Calculated properties

otherwise H-covered Si(001)-2×1, reaction SiH3Cl(g) → SiH3* + Cl* (dissociative adsorption; SiH3 goes to the Ge atom and Cl to the Si atom) at the two atoms of one dimer (bare Si and bare Ge), 2.36 nm² cell by rev-vdW-DF2//r²SCAN+rVV10 (remark: r2SCAN+rVV10 missed its lab check on barriers) => activation barrier (from the adsorbed state) 0.26 eV, transition-state energy (relative to the separated reactants) -0.16 eV, reverse barrier 1.79 eV, overall barrier (largest rise from any state to a later one) 0.26 eV
hydroxylated rutile SnO2(110) at terminal and bridging OH coverages of 4.7 and 4.7 per nm², reaction O-H* + GaMe3 → O-GaMe2* + CH4 (first ligand exchange), 1.29 nm² slab cell by HSE06-D3(BJ)//r²SCAN+rVV10 (remark: r2SCAN+rVV10 missed its lab check on barriers; a higher saddle may lie on the way; sensitive to the slab's thickness) => activation barrier (from the adsorbed state) 0.48 eV, transition-state energy (relative to the separated reactants) -0.41 eV, reverse barrier (from the adsorbed products) 1.87 eV, overall barrier (largest rise from any state to a later one, desorption included) 0.48 eV
Al(111) with a terrace Cl coverage of 5.4 nm⁻², etch step *AlCl2 + *Cl → AlCl3(g) (the Al is an adatom, and takes Cl from the terrace), lateral cell area of 1.10 nm² by r²SCAN+rVV10 (remark: not checked against measurements) => activation barrier 0.17 eV, overall barrier (largest rise from any state to a later one, desorption included) 0.99 eV
amorphous Si3N4 with 4.3 NH2 and 4.3 NH per nm², reaction ZrCp(NMe2)3 → ZrC11H23N3* (in which the surface's N-Si bond parts; ZrCp(NMe2)3 = (cyclopentadienyl)tris(dimethylamido)zirconium), 1.16 nm² cell by r²SCAN+rVV10 (remark: this method missed its lab check on barriers; its edge-sharing tetrahedra may be unusually reactive; one patch of a glass that a learned potential made; the slab has a lower form) => activation barrier (from the adsorbed state) 1.59 eV, transition-state energy (relative to the separated reactants) 0.49 eV
amorphous SiO2 with 4.1 OH per nm², reaction O-H* + HfCpCl3 → O-Hf(C5H5)Cl2* + HCl (HfCpCl3 = trichloro(cyclopentadienyl)hafnium), 1.45 nm² cell by ωB97M-V//r²SCAN+rVV10 (remark: r2SCAN+rVV10 missed its lab check on barriers; a lower path may exist; one patch of a glass that a learned potential made; the slab has a lower form) => activation barrier (from the adsorbed state) 0.94 eV, transition-state energy (relative to the separated reactants) -0.35 eV
H-covered Si(110) surface, apart from the reacting sites, reaction Ge2H6(g) → Ge2H5* + H* (dissociative adsorption) at two bonded surface atoms (bare Si and bare Si), 1.25 nm² slab cell by HSE06-D3(BJ)//r²SCAN+rVV10 (remark: r2SCAN+rVV10 missed its lab check on barriers) => activation barrier (from the adsorbed state) 0.42 eV, transition-state energy (relative to the separated reactants) -0.27 eV, overall barrier (largest rise from any state to a later one) 0.42 eV
otherwise H-terminated 4H-SiC(0001), reaction H(g) + F* → HF(g) (abstraction by a radical) at a surface Si atom, H adsorbed on a neighbouring Si atom, 0.98 nm² slab cell by HSE06-D3(BJ)//r²SCAN+rVV10 (remark: r2SCAN+rVV10 missed its lab check on barriers) => activation barrier (from the adsorbed state) 1.50 eV, transition-state energy (relative to the separated reactants) 1.47 eV, reverse barrier (from the adsorbed products) 0.97 eV, overall barrier (largest rise from any state to a later one, desorption included) 1.50 eV
bare monoclinic HfO2(-111), ligand transfer O* + SO2Cl2 → O-SO2Cl* + Cl*, which hands Cl to a top Hf atom (originally bonded to 6 O), 1.31 nm² cell by RPBE//r²SCAN+rVV10 (remark: not checked against measurements; the barrier may be largely the molecule's release from another site; the ligand ends on another atom; this method's largest rise lies between other states) => activation barrier (from the adsorbed state) 0.50 eV, transition-state energy (relative to the separated reactants) 0.76 eV, reverse barrier 1.56 eV, overall barrier (largest rise from any state to a later one) 0.94 eV
pristine Mo(110), reaction Mo(MeCp)(CO)2(NO) → Mo(MeCp)(CO)2* + NO* (Mo(MeCp)(CO)2(NO) = dicarbonyl(methylcyclopentadienyl)(nitrosyl)molybdenum), lateral cell area: 1.12 nm² by rev-vdW-DF2//r²SCAN+rVV10 (remark: r2SCAN+rVV10 missed its lab check on barriers; the adsorbed molecule has a nearly broken bond) => activation barrier (from the adsorbed state) 1.71 eV
Ge(111) covered by 1 ML Cl (one per top Ge atom), etch step (*Ge)3GeCl + HCl(g) → (*Ge)2GeCl2 + *GeH (HCl breaking the Ge-Ge back bond), lateral cell area of 1.25 nm² by r²SCAN+rVV10 (remark: this method missed its lab check on barriers) => activation barrier (from the adsorbed state) 2.53 eV, transition-state energy (relative to the separated reactants) 2.38 eV, reverse barrier 1.24 eV, overall barrier (largest rise from any state to a later one) 2.53 eV
non-crystalline Al2O3 with 7.2 surface OH groups per square nanometer, reaction C2F3O2* + H* → CF3COOH at a full inhibitor layer of CF3COOH (bound by CF3COOH + OH* → C2O2F3* + H2O; 3.6 per nm²), lateral cell area: 1.11 nm² by ωB97M-V//r²SCAN+rVV10 (remark: r2SCAN+rVV10 missed its lab check on layers' densities and losses; one patch of a glass that a learned potential made; the slab has a lower form) => activation barrier 0.92 eV, reaction energy (to the adsorbed products) 0.74 eV, reaction energy (to the separated products) 1.65 eV, desorption energy of the gaseous product 0.92 eV
AlN(10-10) surface passivated with one fluorine atom on every top-layer aluminum and one hydrogen atom on every top-layer nitrogen, etch step *AlF + *N + HF(g) + HF(g) → *AlF-F + *N-H + HF(g) (HF splitting its H-F bond over AlF and N, with a second HF as the proton's relay), periodic slab with a lateral area of 0.93 nm² by r²SCAN+rVV10 (remark: not checked against measurements; a higher saddle may lie on the way; the saddle covers only a later part of the step) => activation barrier (from the adsorbed state) 1.54 eV, transition-state energy (relative to the separated reactants) 0.38 eV